* surface step C2H5* + O* → CH3CH* + OH* on the (110) face of tungsten: harmonic transition-state theory on rev-vdW-DF2 (remark: this method missed its lab check on barriers) base-10 logarithm of the per-site forward rate constant in s⁻¹ at 200 °C and unit coverages -0.2, base-10 logarithm of the per-site forward rate constant in s⁻¹ at 300 °C and unit coverages 2.1, base-10 logarithm of the per-site forward rate constant in s⁻¹ at 400 °C and unit coverages 3.8, log10 k_b (s⁻¹ per site, unit coverages) at 300 °C 8.9
* bare Ru(0001) surface, C atom (in C2H5; bonded to 3 H and C; one of 2 alike) of reacted GaEt3 (split into C2H5Ga (on Ru) and 2 × C2H5 (on Ru)), coverage 0.99 per nm²: PBEsol ΔSCF on r2SCAN+rVV10 geometries (remark: its lab check passed, but had no case like this; other products may be lower) Fermi-referenced C 1s XPS binding energy calibrated to a single measured peak 284.63 eV